First-principles data

DFT-r2SCAN predicts that BaAgAlSn$_2$ in No. 5 has a cell volume per atom of 27.1 Å³/atom.
DFT-r2SCAN predicts that the (100) surface of CaMgSb2 in Pmmn (6.5 Å film) has a calculated VBM–CBM gap of 0.00 eV.